DFT results

tetragonal AuMn in P4/mmm, tetragonal by rMS-RPBEl -> mean density of states in a window of roughly ±0.4 eV centred on E_F 0.457 states/eV per atom, largest local magnetic moment (spin contribution) 4.119 Bohr magnetons; vs measured: ordered moment = 3.5 μB (distorted CsCl type, for Mn)
monoclinic Bi₆Ca₂In₃Sr in C2/m, monoclinic by DFT (PBEsol) -> mean density of states in a window of roughly ±0.4 eV centred on E_F 0.449 states/eV per atom, maximum phonon frequency at Γ (simulation cell) 155.3 cm^-1, mixing enthalpy with respect to P4/mmm SrInBi₂ and P4/mmm CaInBi₂ 0.898 meV per atom